Calculated properties

r²SCAN+rVV10 predicts that triclinic C6H5BKN3 (P-1) has an electron DOS effective mass of 6.7 m_e, an effective density of states at the conduction band edge at 300 K of 4.3e+20 cm^-3, an energy offset of the second conduction band from the first of 0.00 eV, a m_h of 33 m_e, a density of states effective mass of holes of 14 m_e and an effective density of states in the valence band at 300 K of 1.3e+21 cm^-3. r²SCAN+rVV10 gives Ba2GeTe3 (C2/c) an electron DOS effective mass of 0.72 m_e, an effective density of states at the conduction band edge at 300 K of 1.5e+19 cm^-3, an energy offset of the second conduction band from the first of 0.10 eV, a m_h of 1.6 m_e, a density of states effective mass of holes of 3.2 m_e and an effective density of states in the valence band at 300 K of 1.5e+20 cm^-3.